crystal & method & mean lattice thermal conductivity at 300 K [W/(m K)] & lattice thermal conductivity across the c axis at 300 K [W/(m K)] & lattice thermal conductivity along the c axis at 300 K [W/(m K)] & mean lattice thermal conductivity at 300 K with a single isotope of each element [W/(m K)] \\
\hline
wurtzite BeSe & r2SCAN & 82.79 & 83.31 & 81.75 & 192.6 \\